stannite SnCdAg2Se4 (102), outermost layer SnCdAg2Se4, subsurface SnCdAg2Se4, from the bulk band edges
functional: r²SCAN+rVV10
VBM depth below vacuum: 5.60 eV

La2NiO3F2 [Cccm], (110) surface, ending in F over Ni, from the bulk band edges
functional: r²SCAN+U
VBM depth below vacuum: 5.21 eV

Hf3Sn2S8 [C2/m], (100) surface, ending in Sn over 4 S, from the bulk band edges
functional: HSE06 hybrid DFT
VBM depth below vacuum: 4.85 eV

HfS3 (130) [Cmcm, no. 63], outermost layer S, subsurface S and HfS, from the bulk band edges
functional: r²SCAN+rVV10
VBM depth below vacuum: 5.89 eV

WTaO5 (11-2) [C2/c, no. 15], outermost layer O, subsurface O, O and Ta2W2O4, from the bulk band edges
functional: HSE06 hybrid DFT
VBM depth below vacuum: 6.61 eV

rock-salt SrSe (210), outermost layer SrSe, subsurface SrSe, from the bulk band edges
functional: HSE06 hybrid DFT
VBM depth below vacuum: 5.10 eV

alpha-Mg2P2O7 (010), outermost layer Mg, subsurface Mg and 2 O, from the bulk band edges
functional: HSE06 hybrid DFT
VBM depth below vacuum: 7.56 eV

NH4BPO4F [P213], (210) surface, ending in half a plane of F over HB2O, from the bulk band edges
functional: HSE06 hybrid DFT
VBM depth below vacuum: 8.44 eV

α-AlCaF5 (10-2) [C2/c, no. 15], outermost layer F, subsurface CaAlF3, from the bulk band edges
functional: HSE06 hybrid DFT
VBM depth below vacuum: 9.70 eV

CrMnO4 (110) [Cmcm, no. 63], outermost layer O, subsurface Cr and 2 O, from the bulk band edges
functional: HSE06 hybrid DFT
VBM depth below vacuum: 8.38 eV

TiHf2Ba3O9 (10-12) [P-3m1, no. 164], outermost layer half a plane of O, subsurface Ba3Hf2TiO3, from the bulk band edges
functional: HSE06 hybrid DFT
VBM depth below vacuum: 7.05 eV

AgOCN (10-1) [P21/m, no. 11], outermost layer O, subsurface C, from the bulk band edges
functional: r²SCAN+rVV10
VBM depth below vacuum: 6.02 eV

SnSr2O4 (001) [Cmce, no. 64], outermost layer half a plane of O, subsurface O, from the bulk band edges
functional: r2SCAN meta-GGA
VBM depth below vacuum: 6.35 eV

Ti2ZrPb3O9 (010) [Pmm2, no. 25], outermost layer PbO, subsurface TiO2, PbO and TiO2, from the bulk band edges
functional: HSE06 hybrid DFT
VBM depth below vacuum: 5.21 eV

SrCu2B2O6 (112) [I4/mcm, no. 140], outermost layer O (out of 3 O), subsurface B, 2 O, Cu, 2 O (out of 3 O) and Sr2Cu2B2O2, from the bulk band edges
functional: HSE06 hybrid DFT
VBM depth below vacuum: 6.72 eV

CaB3O5(OH) [Pna21], (110) surface, ending in H over O and H, from the bulk band edges
functional: HSE06 hybrid DFT
VBM depth below vacuum: 8.25 eV